DFT results

Compound; Symmetry; Case; Theory; Remark; Result; experiment
VMn3Ga2C2; P3m1, trigonal; -; OFR2; -; calculated band gap 0.0 eV; -
KH; P63/mmc; -; hybrid DFT (HSE06); -; calculated smallest direct gap 4.421 eV; -
Ru2Pt; P-6m2, hexagonal; -; HSEsol; -; calculated band gap 0.0 eV; -
Zn2HgSeTe2; Cm; -; DFT (r2SCAN); -; calculated band gap 0.7 eV; -
In4GaAs5; Imm2; -1% uniaxial strain along [100]; DFT (r2SCAN); -; "lattice constant a 4.213 Å; lattice constant b 21.30 Å; lattice constant c 6.050 Å; density 5.529 g/cm³; mean distance to the nearest neighbour 2.564 Å; shortest distance from As to its first shell of neighbours 2.462 Å"; -
Hg3Zn3SeTe5; P3m1; at 1.5 GPa; DFT (PBEsol); without LO-TO splitting; highest zone-center phonon 223 cm-1; -
BaSrZnAs2; Cmc21; -; PET-OMat-S (machine-learned potential); -; "shear modulus (Hill average) 21.16 GPa; Young's modulus (Hill average) 53.50 GPa; Poisson's ratio (Hill average) 0.265; longitudinal speed of sound in a polycrystal 3.659 km/s; transverse speed of sound in a polycrystal 2.070 km/s; elastic Debye temperature 221.6 K"; -
AgAlS2; P3m1; +1.5% biaxial strain in the (11-20) plane; hybrid DFT (HSE06); -; calculated smallest direct gap 2.934 eV; unstrained AgAlS2 (chalcopyrite, I-42d): band gap = 3.13 eV